the reaction H2O* → OH* + H* on Rh(211) precovered with 1.7 hfac per nm², 1.78 nm² cell, hfac: hexafluoroacetylacetonate; rev-vdW-DF2 (remark: this method missed its lab check on clean surfaces' barriers; the layer has a lower arrangement that the search missed; counts from the reactant's rearranged layer; the search may have missed a lower arrangement of the layer); Ea,rev (from separately adsorbed products): 1.17 eV
NiAl (space group Pm-3m), random distribution of Ru on the Ni sublattice, 11.8 per 100 lattice sites, or 24% of the Ni sites; DFT-PBEsol; shortest Ru–Ru distance: 2.92 Å; minimum Ru–Ni nearest-neighbor distance: 2.81 Å; minimum Ru–Al nearest-neighbor distance: 2.47 Å; shortest Ni–Ni distance: 2.80 Å; minimum Ni–Al nearest-neighbor distance: 2.43 Å; shortest Al–Al distance: 2.78 Å
o-HfO2 (space group Pca21), H in an interstitial position next to Hf-site La, charge -1, spin 1/2, about C1 symmetry, nucleus: Hf with 7 O at 2.00 to 2.29 Å and 1 H at 2.21 Å, 2.21 Å from the atom with the most spin; DFT-HSE06 (remark: this charge is never the stable one; the electron may be partly the host's own); atomic spin population (Voronoi partitioning): 0.045 electrons; atomic p spin population ρp (PAW sphere): 0.003 electrons; d-orbital spin population in the atom's PAW sphere: 0.046 electrons
amorphous indium-gallium oxide (2:1 In:Ga), In atom (with a share of the trapped electrons; neighbours O at 2.09, 2.23, 2.31 and 2.49 Å; nearest metal Ga at 3.34 Å; 3.39 Å from the defect) at interstitial H (charge -1; as a hydroxyl; nearest metals Ga at 2.6 Å, In at 2.7 Å, In at 2.7 Å, In at 2.8 Å and Ga at 3.0 Å); DFT-r2SCAN (remark: not checked against measurements; a learned potential made the glass; it may ionize in a larger cell; metals trap two of the electrons, and in HSE06 such forms are almost never as stable as charge +1; without the cell's charged background, about 0.2 eV higher per unit of positive charge; with the core hole its sign may differ); In 1s BE shift (initial state only) vs. mean In BE of the defect-free film: 0.41 eV; initial-state indium 1s core-electron binding energy minus that of the same atom without the defect: 0.37 eV
a single Au adatom at a B step (with a triangular microfacet) of Ti(0001); transition-state theory on r2SCAN+rVV10 with PBEsol's prefactor (remark: this method missed its lab check on barriers; the program warned about an electronic state); per-path rate constant for adatom hopping on the terrace at 25 °C: 1.2e+10 s⁻¹; per-path rate constant for adatom hopping on the terrace at 100 °C: 3.3e+10 s⁻¹
reaction MoCp(CO)2(NO)(g) + 29/10 CH3OH(g) → Mo(s) + 4/5 CpH(g) + 59/10 HCHO(g) + 1/2 N2(g); optB88-vdW//rev-vdW-DF2 (remark: this method missed its lab check, putting depositions too far uphill); reaction energy (electronic): 4.15 eV; reaction free energy ΔG(T = 200 °C, pi = 1 bar for each gas): 1.31 eV; reaction free energy ΔG(T = 300 °C, pi = 1 bar for each gas): 0.83 eV; reaction free energy ΔG(T = 400 °C, pi = 1 bar for each gas): 0.35 eV
VSi2 (space group P6222), O trapped at a vacancy of Si, O next to 1 Si and 2 V, including the vacancy's formation, O taken from O2 gas, removed Si referred to the pure element; PBEsol on rescaled r2SCAN geometries (remark: not checked against measurements); dissolution energy neglecting zero-point vibrations: 0.67 eV; solution energy with zero-point vibrational energy (ZPVE) evaluated at the r2SCAN level: 0.71 eV
GaN, Ga-site Pt, charge +2, spin 1/2, about Cs symmetry, nucleus: N with 1 Pt at 1.96 Å and 3 Ga at 2.01 to 2.03 Å, 1.96 Å from the atom with the most spin; r2SCAN on HSE06 geometries (remark: in a test radical the isotropic part was over 25% off the all-electron value); a_iso(¹⁴N): 4.74 MHz; ¹⁴N dipolar HFCC A_dip (A∥ = A_iso + 2A_dip): 3.61 MHz
scission of Al(C2H5)2I* into Al(C2H5)I* and C2H5* on Al-terminated ZrAl3 (110) in the D0₂₃ (ZrAl3-type) structure; harmonic transition-state theory on r2SCAN+rVV10//rev-vdW-DF2 (remark: the same calculation in rev-vdW-DF2 missed its lab check on barriers; no saddle, as the path falls straight to the products; a reactant or product has no intact minimum; further bonds break past the saddle); lg(k_rev/s⁻¹) at 300 °C, site-normalised, unit coverages: 10.7
amorphous In-Ga-Zn oxide (In:Ga:Zn = 2:1:3), In atom (bonded to 5 O and 1 H; to 5 O without the defect; 2.20 Å from the defect) at an O vacancy with one H 3.6 Å away (charge -1; as H on metal; the missing O was bonded to 1 In, 2 Ga and 1 Zn; the metals nearest to the vacant site are Ga at 1.3 Å, In at 1.7 Å, Zn at 2.7 Å, Ga at 3.1 Å and Zn at 3.3 Å); DFT-r2SCAN (remark: not checked against measurements; a learned potential made the glass; metals trap two of the electrons, and in HSE06 such forms are almost never as stable as charge +1; without the cell's charged background, about 0.2 eV higher per unit of positive charge; with the core hole its sign may differ); In 1s BE shift (initial state only) vs. mean In BE of the defect-free film: 0.10 eV; initial-state indium 1s core-electron binding energy minus that of the same atom without the defect: -0.06 eV
OH-terminated 4H-SiC(0001), one OH per outermost Si atom, ordered monolayer of the aminosilane C16H37NSi (O-H* + R-SiMe2(NMe2) → O-SiMe2R* + HNMe2, R = dodecyl), 2.44 molecules per nm², 1 per cell; rev-vdW-DF2 (remark: this kind of calculation missed its lab check; on the hexagonally stacked one of this polytype's two terraces; such tilts were far too large); chain tilt with respect to the substrate normal: 62 deg
α-quartz SiO2, Li in an interstitial position next to Si-site Ga, in its lowest form at each charge; HSEsol (remark: the supercell may bias an open shell's anisotropy; not checked against measurements); strain derivative of the defect formation energy, dE_f/dε, for biaxial tension in the (001) plane, q = +1, EF at the VBM: -56 meV/%; dE_f/dε for uniaxial stress ∥ [100] (ε > 0 in tension, q = +1, EF = E_VBM, min. over orientations): -38 meV/%; formation energy change per unit tensile strain under [100] uniaxial stress, highest value over orientations, q = +1, EF at the valence band maximum: -5 meV/%
MgO, O monovacancy next to Mg-site Ti, charge +1, spin 1/2, about C2v symmetry, nucleus: O with 5 Mg at 2.11 to 2.12 Å and 1 Ti at 2.13 Å, 2.13 Å from the atom with the most spin; PBEsol on HSE06 geometries; ¹⁷O Fermi contact term: -0.87 MHz; anisotropic ¹⁷O hyperfine coupling constant b (A∥ = a + 2b): -3.27 MHz; atomic spin population (Voronoi partitioning): 0.027 electrons
TaN (space group P-6m2), Cl in an interstitial position, most stable site, Cl takes a site of N and pushes that atom out, Cl next to 6 Ta and 4 N, host N displaced off the lattice sites, Cl taken from HCl with release of H2; DFT-r2SCAN (remark: not checked against measurements; the small cell strains the interstitial, raising its energy); dissolution energy neglecting zero-point vibrations: 10.11 eV; ZPE-corrected solution energy: 10.15 eV
uncovered Al(111) surface, reaction CoCp(CO)2 → Co(C5H5)(CO)* + CO* (dissociative adsorption), 1.10 nm² cell; r2SCAN+rVV10; transition-state interatomic distance of the Co–C bond broken in the reaction: 2.39 Å; lower-bound estimate of the transition structure's imaginary frequency: 112 cm^-1
the aqueous cleavage of the Si-O bond of Si(OH)3-OH by F⁻, 6 further explicit waters, etchant at 1 mol/L, associative path; PBE0-D3(BJ)/SMD//B3LYP-D4 (remark: this method missed its lab check); complexation free energy at 25 °C (reactant complex minus separated reactants): -1.7 kJ/mol; activation free energy from the separated reactants to the first transition state (Si–F bond formation) at 25 °C: 38.8 kJ/mol; ΔG of the adduct intermediate with respect to the separate reactants at 25 °C: 24.6 kJ/mol; relative Gibbs energy of TS2 at 25 °C (Si-O cleavage and 2 H transfers, separated reactants set to zero): 65.3 kJ/mol; ΔG(separated reactants → product complex) at 25 °C: 5.4 kJ/mol
tetragonal (P42/nmc) ZrO2 with Y on 6.25% of the cation sites and Mo on 3.12% of the cation sites, stress-free, one quasi-random Zr29Y2MoO64 cell; DFT-r2SCAN (remark: the same calculation in r2SCAN+rVV10 missed its lab check); relative energy with respect to the ferroelectric Pca2_1 phase: 3.2 meV per formula unit
germanium (100) surface (2×1) whose dimers each carry one hydrogen atom and one OH group, with all the groups on the same side of the row, Cl atom (in Cl3Si; bonded to Si; one of 3 alike) of the adsorbed product of the step O-H* + SiCl4 → O-SiCl3* + HCl, coverage 0.78 per nm²; HSE06 ΔSCF on r2SCAN+rVV10 geometries (remark: not checked against measurements; the product may have lower forms); ΔBE(Cl 2p3/2) vs. Cl bonded to Si in SiCl4(g): -1.64 eV
lone Bi adatom at a square-microfaceted A step on Ag(111); transition-state theory on RPBE with r2SCAN+rVV10's prefactor (remark: the same calculation in r2SCAN+rVV10 missed its lab check on barriers); step-edge diffusion hop rate per path along the lower side of the step at 25 °C: 1.2e+07 s⁻¹; step-edge diffusion hop rate per path along the lower side of the step at 100 °C: 1.3e+08 s⁻¹; step-edge diffusion hop rate per path along the lower side of the step at 250 °C: 1.9e+09 s⁻¹; step-edge diffusion hop rate per path along the lower side of the step at 400 °C: 8.7e+09 s⁻¹
gaseous TiEt4, name: tetraethyltitanium; ωB97X-D3(BJ); Hirshfeld atomic charge of Ti: 0.51 e; stockholder (Hirshfeld) charge on each ethyl ligand: -0.13 e
AlN, N-site O next to Al-site Li, charge +1, spin 1, about Cs symmetry, nucleus: Al with 4 N at 1.87 to 1.89 Å, 1.89 Å from the atom with the most spin, mean of 2 alike, the lower in isotropic coupling's size of 2 such; r2SCAN on HSE06 geometries; quadrupole coupling constant CQ(²⁷Al): 3.26 MHz; atomic spin population (Voronoi partitioning): -0.003 electrons
amorphous In-Ga-Zn-O (In:Ga:Zn = 4:1:1), O atom (of those within 4 Å) whose 1s level changes most at an O vacancy holding two H (charge 0); HSE06 on r2SCAN geometries (remark: such values missed their lab check; a learned potential made the glass; some sites include a lasting rearrangement of the glass); mean absolute ¹⁷O NQCC (C_Q) of 7 oxygen sites: 4.02 MHz; smallest absolute ¹⁷O quadrupole coupling constant C_Q among 7 sites: 2.72 MHz; 7-site maximum of the magnitude of C_Q = eQV_zz/h for O-17: 6.12 MHz; SD (1σ) of abs(C_Q) for ¹⁷O over 7 sites: 1.21 MHz
β-Ga2O3 (space group C2/m), S on O's site next to Zn on Ga's site, in its lowest form at each charge; DFT-HSE06 (remark: its two charges lie on unlike sites or axes; not checked against measurements); ε(−/+) − Ev: 1.98 eV; pressure dependence of the (+1/-1) level above EV, d(ET − EV)/dP: 2 meV/GPa; d(EC − ET)/dp, +1/-1 level: 44 meV/GPa
bare (101) surface of anatase TiO2, F atom (in ClF2; bonded to Cl; F-Cl 1.73 Å) of reacted ClF3 (split into ClF2 (on O) and F (on Ti)), coverage 0.86 per nm²; PBEsol ΔSCF on r2SCAN+rVV10 geometries (remark: not checked against measurements; other products may be lower); F 1s core-electron binding-energy shift relative to molecular ClF3 in the gas phase, F bound to Cl, mean over 3 atoms: -3.31 eV